Computed values

Within transition-state theory on r²SCAN+rVV10, a single W adatom on a single pseudomorphic layer of Re on Ru(0001) (remark: not checked against measurements; the added element's arrangement is assumed) is found to have a rate per path of hopping in the easiest direction (25 °C) of 5000 s⁻¹, a rate per path of hopping in the easiest direction (100 °C) of 280000 s⁻¹, a rate per path of hopping in the easiest direction (250 °C) of 2.7e+07 s⁻¹ and a rate per path of hopping in the easiest direction (400 °C) of 3.4e+08 s⁻¹.

Within harmonic transition-state theory on r²SCAN+rVV10//rev-vdW-DF2, the reaction CH3C(O)2CHC(CH3)O* → acac* + O* on Co(0001) (acac: acetylacetonate) (remark: the same calculation in rev-vdW-DF2 missed its lab check on barriers) is found to have a log10 of the forward rate constant in s⁻¹ (200 °C) of 11.1, a log10 of the forward rate constant in s⁻¹ (300 °C) of 11.5, a log10 of the forward rate constant in s⁻¹ (400 °C) of 11.7 and a log10 of the backward rate constant in s⁻¹ (300 °C, per site at unit coverages) of 8.2.

A substitutional C impurity complexed with a substitutional Te impurity in Si-I (charge 0, C3v symmetry, local vibrational mode: the only one, 2-fold degenerate) was studied in r2SCAN meta-GGA, where its share of the mode's kinetic energy (on the defect's C) equals 0.81, its share of the mode's kinetic energy (on a Si 1.87 Å from the defect's C, the higher in share of 2 such) equals 0.07, its share of the mode's kinetic energy (on a Si 1.87 Å from the defect's C, the lower in share of 2 such) equals 0.07 and its share of the mode's kinetic energy (on a Si 1.88 Å from the defect's C) equals 0.06.

Within HSE06 hybrid DFT, a N vacancy in w-AlN (charge state +2, total spin 1/2, approximate point group C3v) is found to have a net spin on all the Al atoms of 0.72 electrons and a net spin on all the N atoms of 0.28 electrons.

Within ωB97M-V//PBE0-D3(BJ), the gas-phase reaction GeMe3(SiMe3) → GeMe3 + SiMe3 is found to have a bond dissociation enthalpy at 298 K of 315.8 kJ/mol, a Gibbs energy of reaction at 298 K and 1 bar of 262 kJ/mol, a Gibbs energy of reaction at 500 K and 1 bar of 223 kJ/mol and a Gibbs energy of reaction at 700 K and 1 bar of 186 kJ/mol.

Within ωB97M-V//r²SCAN+rVV10 with a CCSD(T) cluster correction, the reaction SiH3Cl(g) → SiH3* + Cl* (dissociative adsorption; SiH3 goes to the Ge atom and Cl to the Si atom) at the two atoms of one dimer (bare Si and bare Ge) on otherwise H-covered Si(001)-2×1 (2.36 nm² cell) (remark: not checked against measurements) is found to have an adsorption energy before reaction (negative if bound) of -0.46 eV and a reaction energy (from the separated reactants to the product) of -2.25 eV.

the reaction SiN(CH3)2* → N(CH3)2* + Si* on Mo(111) was studied in r²SCAN+rVV10//rev-vdW-DF2 (remark: the same calculation in rev-vdW-DF2 missed its lab check), where its activation barrier from the adsorbed reactant equals 0.43 eV.

Within ωB97M-V//ωB97X-D3(BJ), the dissociation of gaseous AlH(NH2)⁺ into Al(NH2) and H⁺ (remark: not checked against measurements) is found to have a dissociation energy at 0 K of 8.35 eV.

the gas-phase dissociative ionization e⁻ + Zn(CH2Ph)Cl → ZnCl⁺ + CH2Ph + 2 e⁻ was studied in ωB97M-V//ωB97X-D3(BJ) (remark: not checked against measurements), where its thermochemical threshold energy at 0 K equals 11.52 eV.

Within DFT (PBEsol), tungsten at the coincidence-lattice interface of iridium (111) with the titanium-terminated (111) face of TiN (1 solute per 1.02 nm², 16:13 surface unit cell match, twist angle 13.9°, TiN strain 0.8% and 0.8%) (remark: the same calculation in r2SCAN missed its lab check; an idealized interface, with no sites tried inside the TiN; the conductor would break within itself first) is found to have a Rice-Wang change in the work of separation per solute atom (negative if embrittling) (solute on the Ir fracture surface) of -0.42 eV.

The reaction Zr(Me2amd)2* + 2 F* → Zr vacancy + ZrF2(Me2amd)2(g) (Me2amd = N,N'-dimethylacetamidinate) at a top Zr atom (originally bonded to 6 F) on β-ZrF4(100) (1.54 nm² cell) was studied in HSE06-D3(BJ)//r²SCAN+rVV10 (remark: not checked against measurements; a state may be metastable), where its desorption energy of the etch product equals 3.82 eV.

Within ωB97M-V//r²SCAN+rVV10, the reaction WF6 → WF5* + F* at a full inhibitor layer of (dimethylamino)trimethylsilane (bound by SiMe3(NMe2) + H* → SiC3H9* + C2H7N; 2.8 per nm²) on amorphous SiO2 surface with an OH density of 4.1 nm⁻² (A = 1.45 nm² per cell) (remark: not checked against measurements; from a constrained structure, not a true saddle; includes a rearrangement of the surface; one patch of a glass that a learned potential made; the slab has a lower form) is found to have a transition-state energy (relative to the separated reactants) of 0.52 eV, an activation barrier (from the adsorbed state) of 0.86 eV and a shift of the transition-state energy by the inhibitor (inhibited less uninhibited surface, each at its best site) of 0.20 eV.

A Rh substitutional on Si in 3C-SiC was studied in HSE06 hybrid DFT (remark: a lower state may be missing), where its zero phonon line (hole capture at charge 0) equals 1.69 eV, its relaxation energy (hole capture at charge 0) equals 0.28 eV, its mean phonon energy (hole capture at charge 0) equals 84 meV, its lower bound on the Huang Rhys factor (hole capture at charge 0) equals 3.4, its classical barrier to nonradiative capture (hole capture at charge 0) equals 1.74 eV and its emission peak if radiative (hole capture at charge 0) equals 1.40 eV.

the gas-phase dissociation InMe(NHMe)⁺ → In(NHMe) + CH3⁺ was studied in ωB97M-V//ωB97X-D3(BJ) (remark: not checked against measurements), where its dissociation energy at 0 K equals 4.46 eV.

Interstitial Zn in α-SnO (P4/nmm) was studied in r²SCAN+rVV10 with HSE06 band edges (remark: a further charge may be stable; a lower state may be missing; this method missed its lab check), where its highest stable charge equals 2 e and its lowest stable charge equals 0.00 e.

Within LAK + defect scattering theory, a native Al interstitial in tetragonal Al-Zr compound Al3Zr (I4/mmm, no. 139) (ZrAl3 prototype, tI16) (remark: not checked against measurements; may not be converged with the cell's size; a host atom left its site as it relaxed; another form has nearly the same energy) is found to have a residual resistivity in the dilute limit (averaged over directions) of 11.5 μΩ cm per at.%.

Within HSE06 on r²SCAN geometries, an O atom (bonded to 2 In, 1 Ga and 1 Zn at 1.88 to 2.21 Å) in InGaZnO4 (amorphous, quench rate = 270 K/ps) (sample 8, generated by quenching, no defect introduced) (remark: such values missed their lab check; a learned potential made the glass) is found to have a quadrupole coupling C_Q of ¹⁷O of -3.44 MHz.

H2O adsorbed on a full inhibitor layer of ethanol (bound by EtOH + OH* → C2H5O* + H2O; 5.4 per nm²) on amorphous Al2O3 surface with an OH density of 7.2 nm⁻² (A = 1.11 nm² per cell) was studied in r²SCAN+rVV10 (remark: one patch of a glass that a learned potential made; the reference surface relaxed to a lower form; the slab has a lower form), where its shortest distance from the molecule's O to the surface's H equals 1.83 Å, its shortest distance from the molecule's H to the surface's O equals 1.96 Å and its net Bader charge of the adsorbed molecule equals -0.03 e.

Within HISS + transition-state theory with r²SCAN prefactors, vacant O site in amorphous In–Ga–Zn oxide (In:Ga:Zn = 1:2:1) (number of atoms: 171, sample index: 5) (remark: a learned potential made the glass; not checked against measurements; corrected for the glass's own relaxation) is found to have a log10 of the defect's diffusivity in cm²/s (at 100 °C, Fermi level at the conduction band minimum, with trapping at charge 0) of -39.3, a log10 of the defect's diffusivity in cm²/s (at 200 °C, Fermi level at the conduction band minimum, with trapping at charge 0) of -31.0, a log10 of the defect's diffusivity in cm²/s (at 300 °C, Fermi level at the conduction band minimum, with trapping at charge 0) of -25.5 and a log10 of the defect's diffusivity in cm²/s (at 400 °C, Fermi level at the conduction band minimum, with trapping at charge 0) of -21.6.

the Σ21 (541)[-111] symmetric tilt grain boundary in fcc Cu was studied in PBEsol + Landauer transport (remark: the same calculation in r2SCAN missed its lab check), where its specific resistance equals 0.114 fΩ m², its mean electron reflection probability equals 11.7 % and its Landauer conductance per area equals 1.027 ×10¹⁵ S/m².

The initial uptake of (cyclopentadienyl)trimethoxohafnium after the inhibitor (dimethylamino)trimethylsilane (100 Pa; a full layer wherever it stays) on bare W(110) versus amorphous SiO2 with 4.1 OH per nm² (precursor at 10 Pa) was studied in transition-state theory on rev-vdW-DF2//r²SCAN+rVV10 (no better than guessing on published processes) (remark: this method missed its lab check on sticking probabilities; first steps on ideal surfaces, not a film's selectivity; one patch of a glass that a learned potential made; the slab has a lower form; this approach missed its lab check on selectivity; uptake on SiO2 is rough; uptake on W(110) is rough), where its log10 of the uptake rate on W(110) over that on SiO2 (150 °C) equals 7.0 and its log10 of the uptake rate on W(110) over that on SiO2 (250 °C) equals 5.6.

Within r2SCAN meta-GGA, an O atom (bonded to 4 In; 3.28 Å from the defect) at an O vacancy (charge +2; the missing O was bonded to 2 In and 1 Ga; nearest metals Ga at 2.5 Å, In at 2.5 Å, In at 2.6 Å, Ga at 2.7 Å and In at 3.4 Å) in amorphous In-Ga-O with In:Ga = 1:1 (remark: not checked against measurements; a learned potential made the glass; without the cell's charged background, about 0.2 eV higher per unit of positive charge; with the core hole its sign may differ) is found to have an initial-state O 1s binding-energy shift (relative to its element's mean in the defect-free film) of 0.25 eV and an initial-state O 1s binding-energy shift (relative to the same atom without the defect) of 0.19 eV.

Within ωB97M-V//ωB97X-D3(BJ), the gas-phase dissociative ionization e⁻ + Si(GeH3)Cl3 → SiCl3 + GeH3⁺ + 2 e⁻ (remark: not checked against measurements) is found to have a thermochemical threshold energy at 0 K of 11.07 eV.

the gas-phase ion-pair formation e⁻ + Mg(NEtMe)(OH) → Mg(NEtMe)⁺ (rearranged) + OH⁻ + e⁻ was studied in ωB97M-V//ωB97X-D3(BJ) (remark: not checked against measurements), where its thermochemical threshold energy at 0 K equals 9.57 eV.

Within ωB97X-D3(BJ), gaseous Si(SiH3)Cl⁺ (doublet, cation of: chloro(silyl)silicon) is found to have a Hirshfeld charge on the central Si atom of 0.55 e, a Hirshfeld charge on the silyl ligand of 0.36 e, a Hirshfeld charge on the Cl atom of 0.09 e, a Hirshfeld spin population on the central Si atom of 0.62, a Hirshfeld spin population on the silyl ligand of 0.27 and a Hirshfeld spin population on the Cl atom of 0.11.

Within r2SCAN meta-GGA, w-Zn0.67Mg0.33O with 4.17% Y and 2.08% compensating vacancies on the cation sublattice (0 GPa, Zn29Mg16Y2O48 quasirandom supercell, single configuration) (remark: the same calculation in r2SCAN+rVV10 missed its lab check) is found to have an optical permittivity perpendicular to c of 3.59 and an optical permittivity along c of 3.65.

Within ωB97X-D3(BJ), gaseous TaCl2(NMe2)⁻ (doublet, anion of: dichloro(dimethylamido)tantalum) (remark: a ground state's spin is unsure) is found to have a Hirshfeld charge on the Ta atom of -0.01 e, a Hirshfeld charge on each Cl atom of -0.33 e, a Hirshfeld charge on the dimethylamido ligand of -0.33 e, a Hirshfeld spin population on the Ta atom of 0.90, a Hirshfeld spin population on each Cl atom of 0.01 and a Hirshfeld spin population on the dimethylamido ligand of 0.07.

Within rev-vdW-DF2, *CH3C(CH)NCHCHN → *CH3C(C)NCHCHN + *H on the Al/Ni-terminated NiAl(110) facet (remark: this method missed its lab check) is found to have an activation barrier from the adsorbed reactant of 0.80 eV.

Within harmonic transition-state theory on optB88-vdW//rev-vdW-DF2, the reaction CH3C(CH2)CH3* → CH3C(CH2)CH2* + H* on Al-terminated RuAl(100) precovered with 1.9 tmm per nm² (1.07 nm² cell, tmm: trimethylenemethane) (remark: the same calculation in rev-vdW-DF2 missed its lab check on clean surfaces' barriers) is found to have a log10 of the forward rate constant in s⁻¹ (200 °C) of 3.5, a log10 of the forward rate constant in s⁻¹ (300 °C) of 5.2, a log10 of the forward rate constant in s⁻¹ (400 °C) of 6.4 and a log10 of the backward rate constant in s⁻¹ (300 °C, per site at unit coverages) of 1.0.

The reaction O-H* + SiMe2(NMe2)2 → O-SiMe2(NMe2)* + HNMe2 (with further changes of bonds; SiMe2(NMe2)2 = bis(dimethylamino)dimethylsilane) on amorphous WO3 with 4.1 OH/nm² (model of the native oxide on W) (1.46 nm² surface unit cell, gas-phase pressure of 10 Pa) was studied in transition-state theory on HSE06-D3(BJ)//r²SCAN+rVV10 (remark: not checked against measurements; one patch of a glass that a learned potential made; other bonds change too), where its Arrhenius activation energy of desorption of the gaseous product (250 °C) equals 0.42 eV and its log10 of the rate constant of desorption of the gaseous product in s⁻¹ (250 °C) equals 12.1.

Within HSE06 on r²SCAN geometries, an In atom (bonded to 6 O; 2.56 Å from the defect) at interstitial H (charge -1; as a hydroxyl; nearest metals In at 2.3 Å, Zn at 2.4 Å, In at 2.6 Å, In at 2.7 Å and In at 3.4 Å) in amorphous In-Ga-Zn oxide (In:Ga:Zn = 4:1:1) (remark: such values missed their lab check, which had only other elements; a learned potential made the glass; it may ionize in a larger cell; metals trap two of the electrons, and in HSE06 such forms are almost never as stable as charge +1; includes a lasting rearrangement of the glass; the sign means little, as η is near 1) is found to have a quadrupole coupling C_Q of ¹¹⁵In of 247 MHz.

Within PBE0-D3(BJ), the gas-phase reaction SbH2(vinyl) → SbH + C2H4 is found to have a magnitude of the transition state's imaginary frequency of 808 cm-1, a Sb-H distance in the transition state (breaking bond) of 1.830 Å, a Sb-C distance in the transition state (breaking bond) of 2.221 Å and a C-H distance in the transition state (forming bond) of 1.372 Å.